Calculated properties

At the r²SCAN level, the (010) surface of Ru5Pt (space group Pmmn) (19.3 Å film) shows a surface energy of 3.1 J/m².